DFT results

Formula & Space group & System & Theory & Result \\
\hline
ordered Ge$_{0.2}$Si$_{0.8}$C & No. 5 & - & DFT-r2SCAN & lattice constant a 9.935 Å; lattice constant b 4.465 Å; lattice constant c 7.026 Å \\
CoFe & P-6m2 & Al substituting for Fe, 1 in 18 & DFT-r2SCAN & lattice constant a 2.483 Å; lattice constant c 4.296 Å; mean distance from the doped site to its 12 nearest neighbours 2.529 Å; change in volume per atom 0.856 % \\